[r2SCAN+rVV10] Mg(HF)2(BF4)2 (space group P21/c), orbitals: B F H Mg: share of Mg s at the bottom of a free layer's empty states = 32 %